CoIn5 (space group I4/mcm, tetragonal), (100) facet, 3.5 Å film by GGA-PBEsol -> ⟨dNN⟩ 2.532 Å, slab thickness between the outermost nuclei 3.050 Å, shortest interatomic distance 2.512 Å